First-principles data

[r²SCAN] a-InGaZnO4 obtained at a quenching rate of 270 K ps⁻¹, O atom (bonded to 2 In and 2 Ga; 2.62 Å from the defect) at an O vacancy holding one H (charge -1; as H on metal; the missing O was bonded to 2 In and 2 Ga; nearest metals Ga at 1.8 Å, Ga at 2.3 Å, In at 2.5 Å, Zn at 3.4 Å and In at 3.5 Å) (remark: such values missed their lab check; a learned potential made the glass; the structure isn't a minimum in HSE06; it may ionize in a larger cell; metals trap two of the electrons, and in HSE06 such forms are almost never as stable as charge +1; includes a lasting rearrangement of the glass): electric quadrupole coupling constant C_Q of the O-17 nucleus = 4.09 MHz, EFG tensor asymmetry = 0.69